Computed values

Formula	Space group	Functional	Remark	Result
Ti$_{2}$GeO$_{2}$	P1, triclinic	r2SCAN	the magnetic order is undecided	magnetic moment 0.01 μB/atom
Th$_{2}$AsS	R$\bar{3}$m, rhombohedral	r2SCAN	-	volume 25.3 Å³/atom